CrZrSnO6 [P42nm], at 600 K by r2SCAN+U => phononic part of the thermal conductivity for heat flow along the crystallographic a axis 4.7 W m-1 K-1, phonon thermal conductivity along b 4.7 W m-1 K-1, phonon thermal conductivity parallel to c 3.9 W m-1 K-1
CuMg₂AlSe₄ [I4̄2m, tetragonal], 300 K by r²SCAN => phononic part of the thermal conductivity 5.5 W m-1 K-1, isotope-pure lattice thermal conductivity (LTC) 5.6 W m-1 K-1, lattice thermal conductivity at a grain size of 100 nm 2.9 W m-1 K-1, lattice heat diffusivity 3.4 mm²/s, isochoric heat capacity per unit volume 1.59 MJ/(m³ K), heat-capacity-weighted anharmonic phonon linewidth as a percentage of frequency 1.8
vanadium tetraphosphide (VP₄) [C2/c, monoclinic], 600 K by r²SCAN => phononic part of the thermal conductivity for heat flow along the crystallographic a axis 16 W m-1 K-1, phonon thermal conductivity along b 8.1 W m-1 K-1, phonon thermal conductivity parallel to c 10 W m-1 K-1
As₂OS₂ [P1, triclinic], 300 K by r2SCAN+rVV10 => phononic part of the thermal conductivity 1.5 W m-1 K-1, isotope-pure lattice thermal conductivity (LTC) 1.5 W m-1 K-1, lattice thermal conductivity at a grain size of 100 nm 1.2 W m-1 K-1, lattice heat diffusivity 0.87 mm²/s, isochoric heat capacity per unit volume 1.73 MJ/(m³ K), heat-capacity-weighted anharmonic phonon linewidth as a percentage of frequency 2.6